Computed values

Compound  Space group  Theory  Crystal density [g/cm³]  Energy above the convex hull of competing phases [meV/atom]  measured
ScVO4  Cmcm  r2SCAN+U  3.40  12  ScVO4 (I41/amd): density = 3600 kg/m³
Pb5Mn3O12  R3  r2SCAN+U  8.61  83  -